With HSE06 on r²SCAN geometries, we obtain for an O atom (bonded to 1 In and 2 Ga; 2.73 Å from the defect) at interstitial H (charge -1; as a hydroxyl; nearest metals Zn at 2.4 Å, In at 2.6 Å, In at 3.0 Å, Ga at 3.2 Å and Ga at 3.2 Å) in a-InGaZnO4 (low density, 5.24 g/cc) (remark: such values missed their lab check; a learned potential made the glass; metals trap two of the electrons, and in HSE06 such forms are almost never as stable as charge +1; includes a lasting rearrangement of the glass) a ¹⁷O QCC (C_Q) of 3.90 MHz.